## (100)-oriented COTi₃ surface (C2/c)
r²SCAN results
electron work function: 4.48 eV

## Ni₂PPd (I4̄)
r²SCAN results
D_calc: 8.97 g cm⁻³
energy above the convex hull of competing phases: 46 meV atom⁻¹
cohesive energy: 4.64 eV/atom
D(EF): 0.44 per eV per atom